DFT results

compound, symmetry, case, theory, result
ScIn2Al2As5, "R3m, rhombohedral", -, PET-OMAD-S (machine-learned potential), c44 2.58 GPa; Hill-averaged Poisson ratio 0.411
Mg3CdPbO6, "R3m, rhombohedral", -, PET-OMat-S (machine-learned potential), c44 26.42 GPa; Hill-averaged Poisson ratio 0.354; longitudinal acoustic velocity (polycrystalline average) 4.769 km s⁻¹; transverse elastic wave velocity in the polycrystal 2.269 km s⁻¹; ΘD (elastic) 313.7 K
Ca5Mg4Al, P4/mmm, -, PET-OMAD-S (machine-learned potential), c44 27.92 GPa; Hill-averaged Poisson ratio 0.260; longitudinal acoustic velocity (polycrystalline average) 5.114 km s⁻¹; transverse elastic wave velocity in the polycrystal 2.911 km s⁻¹; ΘD (elastic) 314.0 K
MgHgGe2As4, I-4, -, DFT (PBEsol), c44 34.96 GPa; Hill-averaged Poisson ratio 0.307; longitudinal acoustic velocity (polycrystalline average) 4.088 km s⁻¹; transverse elastic wave velocity in the polycrystal 2.157 km s⁻¹; ΘD (elastic) 245.9 K
Y2CS, "R-3m, rhombohedral", -, PET-MAD-S 1.6 (machine-learned potential), c44 81.11 GPa; Hill-averaged Poisson ratio 0.191; longitudinal acoustic velocity (polycrystalline average) 6.463 km s⁻¹; transverse elastic wave velocity in the polycrystal 3.994 km s⁻¹; ΘD (elastic) 490.3 K
Y2Cu2Te, "P-6m2, hexagonal", -, PET-OMat-S (machine-learned potential), c44 24.26 GPa; Hill-averaged Poisson ratio 0.351; longitudinal acoustic velocity (polycrystalline average) 4.003 km s⁻¹; transverse elastic wave velocity in the polycrystal 1.917 km s⁻¹; ΘD (elastic) 224.6 K
MnAu4Zn3, I4/mmm, -, MACE-MPA-0 (machine-learned potential), c44 46.07 GPa; Hill-averaged Poisson ratio 0.422; longitudinal acoustic velocity (polycrystalline average) 3.292 km s⁻¹; transverse elastic wave velocity in the polycrystal 1.208 km s⁻¹; ΘD (elastic) 161.0 K
Nb3TiB2Sn2, "P3m1, trigonal", in the Nb3TiC2Sn2 lattice, PET-OMAD-S (machine-learned potential), c44 119.9 GPa; Hill-averaged Poisson ratio 0.280; longitudinal acoustic velocity (polycrystalline average) 5.955 km s⁻¹; transverse elastic wave velocity in the polycrystal 3.293 km s⁻¹; ΘD (elastic) 440.2 K
MgZn3Te4, "P-43m, cubic", -, hybrid DFT (HSE06), c44 27.01 GPa; Hill-averaged Poisson ratio 0.301; longitudinal acoustic velocity (polycrystalline average) 3.778 km s⁻¹; transverse elastic wave velocity in the polycrystal 2.016 km s⁻¹; ΘD (elastic) 215.3 K
YSc2ZnN, "P4/mmm, tetragonal", -, MACE-MPA-0 (machine-learned potential), c44 65.52 GPa; Hill-averaged Poisson ratio 0.235; longitudinal acoustic velocity (polycrystalline average) 6.159 km s⁻¹; transverse elastic wave velocity in the polycrystal 3.625 km s⁻¹; ΘD (elastic) 452.0 K
AgCoCu2Al6, "P3m1, trigonal", -, PET-OMat-S (machine-learned potential), c44 55.87 GPa; Hill-averaged Poisson ratio 0.269; longitudinal acoustic velocity (polycrystalline average) 6.085 km s⁻¹; transverse elastic wave velocity in the polycrystal 3.423 km s⁻¹; ΘD (elastic) 457.0 K
GaAsS4, "I-4, tetragonal", in the InAsS4 lattice, PET-OMat-S (machine-learned potential), c44 14.05 GPa; Hill-averaged Poisson ratio 0.158; longitudinal acoustic velocity (polycrystalline average) 3.057 km s⁻¹; transverse elastic wave velocity in the polycrystal 1.948 km s⁻¹; ΘD (elastic) 209.7 K
Y6MoO12, "R-3, rhombohedral", -, MACE-MPA-0+D3(BJ) (machine-learned potential), c44 68.42 GPa; Hill-averaged Poisson ratio 0.305; longitudinal acoustic velocity (polycrystalline average) 6.592 km s⁻¹; transverse elastic wave velocity in the polycrystal 3.489 km s⁻¹; ΘD (elastic) 485.4 K
Co2BiCu2In, "P3m1, trigonal", -, PET-OMat-S (machine-learned potential), c44 23.41 GPa; Hill-averaged Poisson ratio 0.397; longitudinal acoustic velocity (polycrystalline average) 3.227 km s⁻¹; transverse elastic wave velocity in the polycrystal 1.331 km s⁻¹; ΘD (elastic) 178.6 K
Mg2HgZn2Te5, "I-4m2, tetragonal", -, PET-OMat-S+D3(BJ) (machine-learned potential), c44 20.25 GPa; Hill-averaged Poisson ratio 0.343; longitudinal acoustic velocity (polycrystalline average) 3.381 km s⁻¹; transverse elastic wave velocity in the polycrystal 1.655 km s⁻¹; ΘD (elastic) 175.4 K
Zr3Ti3Sn2Ge, P-62m, -, PET-OMat-S (machine-learned potential), c44 80.23 GPa; Hill-averaged Poisson ratio 0.273; longitudinal acoustic velocity (polycrystalline average) 5.364 km s⁻¹; transverse elastic wave velocity in the polycrystal 2.998 km s⁻¹; ΘD (elastic) 365.1 K
VNiGe, "P4/nmm, tetragonal", -, MACE-MPA-0 (machine-learned potential), c44 17.14 GPa; Hill-averaged Poisson ratio 0.390; longitudinal acoustic velocity (polycrystalline average) 5.226 km s⁻¹; transverse elastic wave velocity in the polycrystal 2.221 km s⁻¹; ΘD (elastic) 318.8 K
Nb7Mn, I4/mmm, -, PET-OMat-S (machine-learned potential), c44 6.25 GPa; Hill-averaged Poisson ratio 0.457
TiZr2S2Se4, "P3m1, trigonal", pressurized to 0.5 GPa, rVV10, c44 12.74 GPa; Hill-averaged Poisson ratio 0.251
Ca2TaCo4Si3, P-4m2, -, SevenNet-0 (machine-learned potential), c44 46.40 GPa; Hill-averaged Poisson ratio 0.350; longitudinal acoustic velocity (polycrystalline average) 5.364 km s⁻¹; transverse elastic wave velocity in the polycrystal 2.575 km s⁻¹; ΘD (elastic) 344.2 K
Ta2RuSi2, "P4/mbm, tetragonal", -, DFT (PBEsol), c44 132.4 GPa; Hill-averaged Poisson ratio 0.261; longitudinal acoustic velocity (polycrystalline average) 5.941 km s⁻¹; transverse elastic wave velocity in the polycrystal 3.378 km s⁻¹; ΘD (elastic) 454.8 K
SnPtO4, "I41md, tetragonal", -, MACE-MPA-0 (machine-learned potential), c44 77.59 GPa; Hill-averaged Poisson ratio 0.324; longitudinal acoustic velocity (polycrystalline average) 5.552 km s⁻¹; transverse elastic wave velocity in the polycrystal 2.835 km s⁻¹; ΘD (elastic) 413.0 K
ZrTi3C2Se2, "P3m1, trigonal", -, PET-OMat-S (machine-learned potential), c44 125.5 GPa; Hill-averaged Poisson ratio 0.206; longitudinal acoustic velocity (polycrystalline average) 7.071 km s⁻¹; transverse elastic wave velocity in the polycrystal 4.301 km s⁻¹; ΘD (elastic) 583.0 K
TiGeO4, "I-4, tetragonal", in the SiGeO4 lattice, MACE-MPA-0 (machine-learned potential), c44 6.54 GPa; Hill-averaged Poisson ratio 0.353; longitudinal acoustic velocity (polycrystalline average) 3.584 km s⁻¹; transverse elastic wave velocity in the polycrystal 1.708 km s⁻¹; ΘD (elastic) 225.7 K